Formula, Symmetry, Case, Method, Remark, Result
Hf3Ti2S2Se8, C2/m, -, HSE06+D3(BJ), -, calculated min. direct gap 0.672 eV
Cs5Na3Te8, Cm, -, SG4, doubtful: the cell and its end members may not have kept one structure, mixing enthalpy with respect to Pbam NaTe and Pbam CsTe 15.27 meV per atom
TiNb2N3, P-6m2, "(11-20) surface, 8.7 Å film", HSE06 hybrid DFT, -, DOS near EF (about ±0.2 eV) 0.367 states/eV per atom
VW, P4/nmm, -, DFT (PBEsol), -, DOS near EF (about ±0.2 eV) 0.832 states/eV per atom; Fermi-surface average of vF 5.247 10⁵ m/s
Sr2In2O5, C2/m, "(100) surface, d_slab = 14.4 Å", r²SCAN+rVV10, -, electron affinity 2.31 eV
YLuCu2C2, Fmmm, -, r2SCAN meta-GGA, -, atomic volume 15.3 Å3/atom
MnNi2, -, "(001)-oriented film, around 11 Å thick, {100} surface in the parent cubic setting, substitutional Fe on the outermost Mn sites", r2SCAN meta-GGA, -, DOS near EF (about ±0.2 eV) 0.621 states/eV per atom; spin polarisation near the Fermi level -63.35 %; maximum local spin moment 3.628 μB
molybdenum oxytrichloride, P21/c, -, HLE17, -, maximum local spin moment 0.967 μB
Ge2Sb4SeTe7, Pm, "bromine dopant on a tellurium site (Br_{Te}) (site 2 of 7), site fraction 1/14", SCAN, doubtful: it includes the strain energy of another functional's geometry, substitution energy -0.09 eV
MgZrCo2, Fm-3m, "(110) surface, 8.6 Å film", EAM (force field), -, γ_surf 1.46 J/m²
Ta3In, P4/mmm, -, PET-OMat-S (machine-learned potential), -, Voigt–Reuss–Hill shear modulus 54.53 GPa; VRH-averaged elastic modulus E 145.9 GPa; stiffness matrix element C11 193.0 GPa; stiffness matrix element C12 129.1 GPa; stiffness matrix element C13 133.8 GPa; stiffness matrix element C33 170.8 GPa
TiCo6Sn6, P6/mmm, -, DFT (PBEsol), -, lowest optical-branch frequency at the BZ center (negative for an imaginary mode) 68.43 cm-1
pentaniobium trisilicide, Fmmm, "bismuth dopant on a silicon site (Bi_{Si}) (site 3 of 3), site fraction 1/12", PET-OMAD-S (machine-learned potential), -, substitution energy 3.85 eV
Nb6AlSn, Pm-3, -, r2SCAN meta-GGA, doubtful: the cell and its end members may not have kept one structure, mixing enthalpy with respect to Pm-3n Nb3Al and Pm-3n Nb3Sn 5.468 meV per atom
Ag5Pd3, C2/m, -, EAM (force field), -, bulk modulus 123 GPa
LiSnBr3, P21/m, -, r2SCAN meta-GGA, -, cell parameter a 7.246 Å; lattice parameter b 4.344 Å; cell length c 10.22 Å; mass density 3.773 g/cm^3; mean nearest-neighbor separation 2.669 Å; conventional-cell β 90.77 deg
Ni2Mo3O8, P63mc, "chromium dopant on a nickel site (Cr_{Ni}) (4-fold site), site fraction 1/4", r2SCAN meta-GGA, -, cell parameter a 5.753 Å; cell length c 9.877 Å; mean dopant–neighbour distance over the 4 closest atoms 1.956 Å; atomic volume change ΔΩ/Ω0 0.592 %
Sr2AgGa, Amm2, "(010) surface, d_slab = 9.1 Å", HISS, -, calculated E_gap 0.00 eV
Rb2KNb3O9, P3m1, -, N12, -, bulk modulus 99 GPa
TiAu2Al, -, "(110)-oriented film, around 9 angstroms thick, outermost aluminum swapped out for gallium", DFT (PBEsol), -, mean nearest-neighbor separation 2.697 Å; out-of-plane distance between the outermost atoms 7.165 Å; substituent–host nearest-neighbor distance in the film 2.760 Å
Zr3TiCo2Ni2Ge4, Pm, -, r2SCAN meta-GGA, -, atomic volume 15.0 Å3/atom
tetragonal Rb₂KNbO₄, #121, "neutral potassium on the rubidium site, 40-atom supercell, referenced to the pure elements", SG4, doubtful: it includes the strain energy of another functional's geometry, defect formation energy -0.10 eV
CsK2InF4, Cm, -, r2SCAN meta-GGA, -, mass density 3.662 g/cm^3; mean nearest-neighbor separation 2.458 Å; cell parameter a 7.861 Å; lattice parameter b 7.871 Å; cell length c 5.893 Å; conventional-cell β 91.53 deg
AgNCO, P21/m, "2D form, thickness of 3 layers", HISS, -, calculated min. direct gap 5.134 eV; hole effective mass (harmonic mean over directions) 1.276 m_0